{"compound": "MnFe4Co2Ni", "space_group": "I4/mmm", "method": "rMS-RPBEl", "density of electronic states g(E) within roughly 0.2 eV on either side of the Fermi level [states/eV per atom]": 0.689, "electron spin polarization in an energy window around EF [%]": -35.93, "highest spin magnetic moment among all atomic sites [μB]": 2.761}